Computed values

DD-RSH-CAM run on cristobalite-like GeSe2 in I-42d, Te on Se's site finished: closest tellurium–germanium distance, charge state +1 = 2.62 Å, distance of the Te atom from the lattice site, charge +1 = 0.39 Å, closest tellurium–germanium distance, charge state 0 = 2.55 Å, distance of the Te atom from the lattice site, charge 0 = 0.20 Å, closest tellurium–germanium distance, charge state -2 = 2.56 Å, distance of the Te atom from the lattice site, charge -2 = 0.57 Å